Simulation summary

Within SevenNet-l3i5 (machine-learned potential), MgCdZnS3 [Cmc21] is found to have a V/N of 23.1 Å3/atom.